First-principles data

Compound  Case  Method  Remark  Reverse Ea relative to isolated adsorbed products [eV]
SiHCl3(ads) → SiCl3(ads) + H(ads) on MoSi2(112) (tetragonal, Si termination, F precoverage 16.9 nm⁻²)  in-plane cell area 1.24 nm²  optB88-vdW//rev-vdW-DF2  the same calculation in rev-vdW-DF2 missed its lab check on clean surfaces' barriers; the surface itself rearranges; the layer rearranges into a higher form than its reference, and a lower one may exist; the layer has a lower arrangement that the search missed; may include a further rebuilding of the surface; further bonds break past the saddle  2.17